When a (112)-oriented surface of Mg3Pd2Au2 (I4/mmm, #139) is calculated with r2SCAN, the vacuum work function is 4.22 eV.
When K3B6O10Br (R3m, #160) is calculated with r2SCAN, the theoretical E_gap is 5.93 eV.
We ran r2SCAN on NaAlGe2O6 (C2, #5) and found that its theoretical minimum direct band gap is 3.48 eV.
When La2Rh3Ga (R-3m, #166) is calculated with r2SCAN, the enthalpy of formation is -0.86 eV atom⁻¹.
We ran evGW0 from PBE on CaMg2S3 (P-3m1, #164) and found that its evGW0 direct band gap is 5.35 eV.
We ran RPBE on the (001) surface of TiIr2Be2 (I4/mmm) and found that its RPBE ΔE_ads(*N) is -0.32 eV, its RPBE ΔE_ads(*O) is -0.54 eV and its RPBE adsorption energy of N relative to that of O is 0.22 eV.
We ran r²SCAN+rVV10 on La3O4I (P4/mmm, #123) and found that its density is 6.11 g/cm3, its formation energy ΔE_cp relative to the most competing phases is 7 meV per atom and its E_coh is 6.69 eV atom⁻¹.
We ran PBE-D3 on Mg-ZIF with F at the 2-, 4- and 5-positions of the linker and found that its static dielectric constant ε_s is 1.87, its density is 1.03 g/cm3 and its maximum inscribed sphere diameter is 10.4 Å.
We ran r2SCAN on La3Cu4Ge4 (Immm, #71) and found that its density is 7.32 g/cm3, its formation energy ΔE_cp relative to the most competing phases is 49 meV per atom, its E_coh is 4.53 eV atom⁻¹ and its Fermi-level density of states is 0.29 per eV per atom.
We ran B3LYP-D3(BJ) saddle energies with OrbMol vibrations in transition-state theory on SnEt3(NMe2), 120 °C and found that its log₁₀ of the oxide selectivity S_oxide is 8.53.
We ran RPBE on a (001)-oriented surface of NdRh2Ge2 (I4/mmm, #139) and found that its RPBE ΔE_ads(*C) is 3.47 eV.
We ran PBE on a surface of H2N–Si–O–Si(O)–H dimers (strain ε = +1.5%) and found that its sum of the strain and steric energies is 0.50 eV per dimer.